DFT results

The recoil ejection of Hf from the surface of amorphous HfO₂ bearing 6.7 surface OH per nm² (single trajectory, Hf bonded to 7 O atoms of the slab and 4.27 Å lower than the highest atom, given 27.55 eV of kinetic energy along the outward normal, 1.19 nm² supercell, T = 0 K) was studied in r2SCAN molecular dynamics (remark: a learned potential made the glass), where its angle of its flight from the normal (as the HfO3 comes clear) equals 10 degrees, its kinetic energy of its lateral motion (as the HfO3 comes clear) equals 0.12 eV, its kinetic energy of its rotation and vibration (as the HfO3 comes clear) equals 0.95 eV, its kinetic energy of the slab (as the HfO3 comes clear) equals 2.84 eV and its largest displacement in the slab (as the HfO3 comes clear) equals 1.87 Å.

A B vacancy defect in h-boron nitride (total spin moment of 2 μB in the -1 charge state and 1 μB in the -2 charge state) was studied in HSE06 hybrid DFT, where its transition level above valence band (-1/-2) equals 3.88 eV and its transition level below conduction band (-1/-2) equals 1.67 eV.

Within r2SCAN meta-GGA, a Cd-on-Ga substitution adjacent to a N-on-P substitution in zinc blende gallium(III) phosphide (space group F4̄3m, #216) (charge -1, C3v symmetry, local vibrational mode: the highest of 2, 2-fold degenerate) is found to have a share of the mode's kinetic energy (on the defect's N) of 0.92, a share of the mode's kinetic energy (on a Ga 1.99 Å from the defect's N, the highest in share of 3 such) of 0.02, a share of the mode's kinetic energy (on a Ga 1.99 Å from the defect's N, the 2nd highest in share of 3 such) of 0.02 and a share of the mode's kinetic energy (on a Ga 1.99 Å from the defect's N, the 3rd highest in share of 3 such) of 0.02.

A Ga atom (bonded to 4 O; 2.36 Å from the defect) at interstitial H (charge -1; as a hydroxyl; nearest metals Ga at 2.4 Å, Ga at 2.6 Å, Ga at 2.7 Å, Ga at 2.7 Å and Ga at 2.8 Å) in indium gallium oxide (amorphous, 1 In per 5 Ga) was studied in r2SCAN meta-GGA (remark: not checked against measurements; a learned potential made the glass; metals trap two of the electrons, and in HSE06 such forms are almost never as stable as charge +1; without the cell's charged background, about 0.2 eV higher per unit of positive charge; with the core hole its sign may differ), where its initial-state Ga 1s binding-energy shift (relative to its element's mean in the defect-free film) equals 0.25 eV and its initial-state Ga 1s binding-energy shift (relative to the same atom without the defect) equals -0.25 eV.

a lone Mo adatom on stepped Os(0001) at the B step (triangular microfacet) was studied in transition-state theory on RPBE with r2SCAN+rVV10's prefactor (remark: the same calculation in r2SCAN+rVV10 missed its lab check on barriers), where its rate per path of hopping on the terrace (25 °C) equals 55 s⁻¹, its rate per path of hopping on the terrace (100 °C) equals 8100 s⁻¹, its rate per path of hopping on the terrace (250 °C) equals 2.4e+06 s⁻¹ and its rate per path of hopping on the terrace (400 °C) equals 5.5e+07 s⁻¹.

adsorbed CH₃NCHC(CH₂)OH on Ni–Si-terminated NiSi(010) (lattice constants ordered b < a < c) was studied in optB88-vdW//rev-vdW-DF2 (remark: the same calculation in rev-vdW-DF2 missed its lab check on binding energies), where its harmonic free energy of adsorption at 10 Pa (200 °C) equals -1.21 eV, its harmonic free energy of adsorption at 10 Pa (300 °C) equals -0.90 eV and its harmonic free energy of adsorption at 10 Pa (400 °C) equals -0.60 eV.

Within ωB97X-D3(BJ), the transition state of the gas-phase ligand exchange Ru(acac)3 + BH3 → RuH(acac)2 + BH2OC(CH3)(CHC(CH3)(O)) (doublet path, step 1 of 2; acac: acetylacetonate) is found to have a B-O distance (bond that the reaction forms) of 1.54 Å and a B-O Mayer bond order (bond that the reaction forms) of 0.58.

Within DD-RSH-CAM, Ir on Mg's site in MgAl2O4 spinel (space group Fd-3m) is found to have a zero phonon line (electron capture at charge +1) of 5.27 eV, a relaxation energy (electron capture at charge +1) of 1.51 eV, a mean phonon energy (electron capture at charge +1) of 83 meV, a lower bound on the Huang Rhys factor (electron capture at charge +1) of 18.2, a classical barrier to nonradiative capture (electron capture at charge +1) of 2.34 eV and an emission peak if radiative (electron capture at charge +1) of 3.76 eV.

Within DD-RSH-CAM, Mo on Bi's site in BiSbTe3 (space group P2/m) (an ordered alloy) is found to have a distance from the Mo atom to its nearest neighbour, Te (charge 0) of 2.83 Å and a displacement of the Mo atom from the lattice site (charge 0) of 0.28 Å.

anatase TiO2 with 1 Dy for Ti and 1 F for O in 16 formula units (lowest arrangement found, stress-free, space group P1, the ideal anatase cell's axes a ≤ b, single domain at 0 K and fixed strain) was studied in DFT-LDA (remark: the same calculation in r2SCAN+rVV10 missed its lab check; functionals give different space groups; the cell is polar, so this may be a frozen ferroelectric's response), where its permittivity between fields of ±1 MV/cm (along b) equals 75.4, its polarization induced by 1 MV/cm (along b, in the stiffer sense) equals 5.96 μC/cm², its energy density stored at 1 MV/cm (along b, in the stiffer sense) equals 2.61 J/cm³, its polarization induced by 1 MV/cm (along b, in the softer sense) equals 7.21 μC/cm² and its energy density stored at 1 MV/cm (along b, in the softer sense) equals 2.67 J/cm³.

A Zn atom (bonded to 4 O; to 5 O without the defect; 2.10 Å from the defect) at an O vacancy (charge 0; the missing O was bonded to 1 In, 1 Ga and 2 Zn; nearest metals Ga at 1.5 Å, Zn at 1.7 Å, Zn at 2.1 Å, In at 2.4 Å and Zn at 3.4 Å) in amorphous In-Ga-Zn oxide (In:Ga:Zn = 4:2:3) was studied in r2SCAN meta-GGA (remark: such values missed their lab check; a learned potential made the glass), where its quadrupole coupling C_Q of ⁶⁷Zn equals -21.2 MHz and its field-gradient asymmetry η equals 0.85.

Within HSE06 on r2SCAN geometries, interstitial Ti diffusion in tetragonal Ta₄N₃ (space group I4/mmm, #139) (rock-salt (B1) derivative with ordered vacancies) (remark: not checked against measurements; a hybrid on so coarse a k-mesh is unreliable in a metal) is found to have a migration barrier (within the (001) plane) of 2.86 eV.

A Li-on-Ga substitution adjacent to a Mg-on-Ga substitution in wurtzite gallium(III) nitride (charge state -1, S = 1, approximately Cs symmetry) was studied in r2SCAN on HSE06 geometries, where its net spin on all the Ga atoms equals -0.04 electrons, its net spin on all the Li atoms equals 0.06 electrons, its net spin on all the Mg atoms equals 0.00 electrons and its net spin on all the N atoms equals 1.98 electrons.

An O atom (neighbours Zn at 1.93 Å (which has 4 O), In at 2.05 Å (5 O), In at 2.13 Å (6 O); 3.23 Å from the defect) at an O vacancy (charge +2; the missing O was bonded to 3 Zn; nearest metals Zn at 2.1 Å, Zn at 2.2 Å, Zn at 2.8 Å, Zn at 2.8 Å and Zn at 3.2 Å) in indium zinc oxide (amorphous, 1 In per 2 Zn) (1 eV broadening applied, energy calibrant: measured ZnO peak) was studied in r2SCAN with a full core hole (remark: not checked against measurements; a learned potential made the glass), where its peak cross-section of the O K-edge absorption (1st of 2 peaks) equals 0.70 Mb and its peak cross-section of the O K-edge absorption (2nd of 2 peaks) equals 0.96 Mb.

An ordered monolayer of the phosphonic acid C6H7O3P (R-PO(OH)2 → RPO3H* + ½ H2, R = phenyl) on bare Ir(111) surface (2-molecule cell, 4.49 molecules/nm²) was studied in rev-vdW-DF2 (remark: not checked against measurements; a thicker slab probably binds a little more strongly), where its reaction energy per molecule (from the uncoated surface and the gas, negative if favourable) equals -1.59 eV and its reaction energy per area (from the uncoated surface and the gas, negative if favourable) equals -7.1 eV/nm².

Within PBEsol ΔSCF on r2SCAN geometries, an O atom (bonded to 1 Al at 1.82 Å and 2 Hf at 2.06 to 2.10 Å; bonded to the added Al; 1.8 Å into the monoclinic HfO2(001) from the electrode's outer plane) at Al on Ti's site (in the electrode's outer plane) in a stack of metal-insulator-metal stack (monoclinic HfO₂(001), Ti₃AlC(001) electrodes) (remark: atoms' shifts narrowly missed their lab check; one small model of the interface; the stack's own moments are left out; the shift's zero is unsure by a few tenths of an eV) is found to have a core-level O 1s binding-energy shift (relative to the mean line 3 to 5.5 Å from the metal in the monoclinic HfO2(001) without the defect) of -0.56 eV, an initial-state part of the O 1s shift (relative to the mean line 3 to 5.5 Å from the metal in the monoclinic HfO2(001) without the defect) of -0.28 eV and a final-state (screening) part of the O 1s shift (relative to the mean line 3 to 5.5 Å from the metal in the monoclinic HfO2(001) without the defect) of -0.28 eV.

an As vacancy near the interface of pseudomorphic In0.5Al0.5As on In0.5Ga0.5As(001) (8.1 Å into the In0.5Al0.5As from interface 2, at a site bonded to 2 Al + 2 In) was studied in HSE06 hybrid DFT (remark: one site in one model; one charge is only metastable; the defect moves or rebonds away from this site; not converged with the cell's size; this method missed its lab check; includes rebonding), where its mass-weighted displacement ΔQ between the charge states (-1/-3) equals 19.0 amu^½ Å.

A gain peak (mostly the symmetric C-H stretch of CH3 bonded to Si) in the infrared difference spectrum (after less before, reacting groups only, field normal to the surface, 20 cm-1 line width) of the step O-H* + SiMe3(NMe2) → O-SiMe3* + HNMe2 on OH/Si(111) at 1 ML coverage (one OH atop each surface Si) (1.2 nm² surface cell) was studied in r2SCAN+rVV10 (remark: not checked against measurements; an idealized termination; the product may have lower forms), where its infrared intensity gained (per cell, as that of one line of the same height) equals 9.7 km/mol.

Within transition-state theory on rev-vdW-DF2//r2SCAN+rVV10, the reaction NH3 → NH2* + H* (dissociative adsorption) on uncovered Ge(100)-p(2×2) with buckled surface dimers (1.28 nm² supercell) (remark: r2SCAN+rVV10 missed its lab check on barriers) is found to have a log10 of the rate of crossing the barrier in s⁻¹ (from the gas at 1 Torr, per free site, 200 °C) of 0.0, a log10 of the rate of crossing the barrier in s⁻¹ (from the gas at 1 Torr, per free site, 300 °C) of 0.3, a log10 of the rate of crossing the barrier in s⁻¹ (from the gas at 1 Torr, per free site, 400 °C) of 0.6, a log10 of the rate constant of crossing the barrier in s⁻¹ (from the adsorbed state, 100 °C) of -2.0, a log10 of the rate constant of crossing the barrier in s⁻¹ (from the adsorbed state, 200 °C) of 1.0 and a log10 of the rate constant of crossing the barrier in s⁻¹ (from the adsorbed state, 300 °C) of 2.9.

An O atom (bonded to 2 In, 1 Ga and 1 Zn; 3.38 Å from the defect) at an O vacancy holding one H (charge -1; as H on metal; the missing O was bonded to 1 In, 1 Ga and 1 Zn; nearest metals Ga at 1.5 Å, In at 1.8 Å, Zn at 2.1 Å, In at 3.6 Å and In at 3.6 Å) in a-InGaZnO (In:Ga:Zn = 2:1:1) was studied in r2SCAN meta-GGA (remark: such values missed their lab check; a learned potential made the glass; it may ionize in a larger cell; metals trap two of the electrons, and in HSE06 such forms are almost never as stable as charge +1), where its quadrupole coupling C_Q of ¹⁷O equals 1.42 MHz and its field-gradient asymmetry η equals 0.78.

a germanium dangling bond back-bonded to three oxygen atoms near the interface of GeO₂ with Ge(111) (5.9 angstroms inside the GeO₂ (amorphous) from interface 2) was studied in HSE06 hybrid DFT (remark: one site in one model; this method missed its lab check), where its isotropic Ge-73 hyperfine coupling of the atom with the most spin (charge state 0) equals -643.5 MHz.

a freestanding (1̄11)-oriented monoclinic Hf₀.₅Zr₀.₅O₂ (P21/c) thin film with a thickness of 6 cation layers (Hf and Zr in alternate planes, with 2 H2O taken up on each face, doped with 2 Y for Hf and 1 O vacancy per 44 Å² cell, dopants in the middle layers) was studied in r2SCAN+rVV10 (remark: not checked against measurements; sensitive to the arrangement of H; its sign can depend on which middle layer the dopants took), where its change on doping in the vacuum-level step (face with the higher vacuum level before doping minus face with the lower vacuum level before doping) equals -0.23 eV.

Within HSE06-D3(BJ)//r2SCAN+rVV10, the etch step (*O)3Si(OSi(CH3)3) + H2O(g) → (*O)2Si(OH)(OSi(CH3)3) + *OH (H2O breaking the Si-O back bond) on amorphous SiO2 with 2.1 OSiMe3 and 2.1 OH per nm² (at the Si that starts bonded to O at 1.59, O at 1.61, O at 1.65 and O at 1.65 Å, whose 1.65 Å bond breaks, 1.45 nm² cell) (remark: r2SCAN+rVV10 missed its lab check on barriers; one patch of a glass that a learned potential made; one site of one small amorphous model) is found to have an activation barrier (from the adsorbed state) of 1.23 eV, a transition-state energy (relative to the separated reactants) of 0.90 eV and a reverse barrier of 1.93 eV.

An ordered monolayer of the carboxylic acid C3H6O2 (R-COOH → RCOO* + ½ H2, R = ethyl) on bare Ni(111) was studied in BEEF-vdW on rev-vdW-DF2 geometries (remark: this kind of calculation missed its lab check), where its packing density with the lowest energy per molecule (out of 3.85, 4.81 and 5.5) equals 4.81 molecules/nm².